Simulation summary

Calculations on HfZrNb2O8 (Pm) with MACE-MPA-0 (machine-learned potential) (remark: without LO-TO splitting) yield a highest zone-center phonon frequency of 573 cm-1.